Simulation summary

Compound, Symmetry, System, Method, Remark, Result
La-Au-Zn-Al compound LaAu2ZnAl2, C2/m, "Ga_{Au} defect, 1 in 8", DFT (PBEsol), -, substitution energy 0.43 eV
Y-Ir-Au compound Y4Ir3Au, P4/mmm, -, DFT (r2SCAN), -, lattice constant a 3.395 Å; lattice constant c 14.38 Å
Y8ZnTe4Se3, R-3m, "neutral Te-on-Y antisite (next to 3 Se and 3 Te), 32-atom cell", DFT (PBEsol), -, density of states within about 0.4 eV of the Fermi level 0.415 states/eV per atom
Bi1 La1 O2 Te1, I4mm, "(100) slab, 8.1 Å film", DFT (r2SCAN), -, electron affinity 2.21 eV
Mg-In-Ga compound Mg5In6Ga, Immm, "Cd_{Mg} defect (site 3 of 3), 10% Cd", DFT (r2SCAN), -, density of states within about 0.4 eV of the Fermi level 0.360 states/eV per atom
barium titanium tin oxide Ba2TiSnO6, Fm-3m, "H_{i}× defect, 40-atom cell", HISS, -, calculated widest gap near the Fermi level 2.877 eV; calculated gap between filled and empty levels 2.189 eV; net spin moment of the cell 1 μB; largest spin moment on one atom 0.737 μB
zirconium niobium nitride Zr3NbN3, Cmcm, "(110) slab, 12.6 Å film", r2SCAN+SOC, -, surface energy 2.99 J/m2
Ag1 Au3 C4 N4 S4, P1, -, hybrid DFT (HSE06), -, energy of mixing from AgCNS and AuCNS in the C2/c structure 0.190 meV/atom
Pd-Cu-In compound PdCu4In, F-43m, -, DFT-LDA, -, density of states within about 0.4 eV of the Fermi level 0.358 states/eV per atom
C1 Hf6 N6 V1, I4/mmm, "F_{N} defect (site 1 of 3), 8.33% F", DFT (PBEsol), -, density of states within about 0.4 eV of the Fermi level 0.395 states/eV per atom
francium cadmium chloride FrCdCl3, Pm-3m, "V_{Fr}× defect, 40-atom cell", DFT (r2SCAN), -, mean outward shift of the defect site's first shell of neighbours 0.065 Å; largest shift of a host atom 0.065 Å
magnesium cadmium mercury sulfide MgCd2HgS4, Pm, "V_{Hg}× defect, 32-atom cell", DD-r2SCANH, -, calculated widest gap near the Fermi level 1.899 eV; net spin moment of the cell 2 μB; largest spin moment on one atom 0.293 μB
calcium manganese antimonide CaMnSb2, P4/nmm, -, DFT (PBEsol), not the ground state, formation energy -0.40 eV/atom
strontium ruthenium germanide SrRu2Ge2, Fddd, "(010) slab, 7.8 Å film", PBEsol+DMFT, -, largest lasting moment of a d shell in the paramagnet 0.196 μB; largest instantaneous moment of a d shell 1.477 μB; mass enhancement of the quasiparticles 1.208
La3ScZn4, P4/mmm, "Zr substituting for Sc, 1 in 4", DFT-LDA, -, density of states within about 0.4 eV of the Fermi level 0.956 states/eV per atom
V-Au compound VAu3, I4/mmm, -, PBEsol+DMFT, -, largest lasting moment of a d shell in the paramagnet 3.039 μB; largest instantaneous moment of a d shell 3.276 μB
HfNbCoSi2, C2/m, "(010) surface, 7.6 Å film", DFT (r2SCAN), -, surface energy 2.63 J/m2
MnFe2Al, Fm-3m, "Zn substituting for Mn, 1 in 8", PBEsol+DMFT, not the ground state, largest lasting moment of a d shell in the paramagnet 2.916 μB; largest instantaneous moment of a d shell 3.230 μB
calcium cobalt phosphide CaCo2P2, P3_221, -, hybrid DFT (HSE06), -, calculated widest gap near the Fermi level 0.726 eV; calculated gap between filled and empty levels 0.726 eV
strontium rhodium cobalt silicide Sr2RhCoSi2, P-4m2, -, DFT-LDA, -, density of states within about 0.4 eV of the Fermi level 0.561 states/eV per atom
Sr-Zn-In-Ga compound SrZn2InGa, Imm2, -, hybrid DFT (HSE06), doubtful: it includes the strain energy of another functional's geometry, formation energy -0.34 eV/atom
Ca-Fe-Al compound CaFe4Al8, I4/mmm, "V_{Al}× defect (10-fold site), 26-atom cell", r2SCAN+rVV10, -, density of states within about 0.4 eV of the Fermi level 0.485 states/eV per atom; spin polarisation near the Fermi level -31.49 %; net spin moment of the cell 16.4 μB; largest spin moment on one atom 2.302 μB
Cs2SiH6, P-3m1, "(11-20) surface, 11.5 Å film", HISS+SOC, -, electron affinity 1.54 eV
Ca2Ag, I4/mmm, "(100) surface, 3.7 Å film", DFT (PBEsol), -, work function 3.29 eV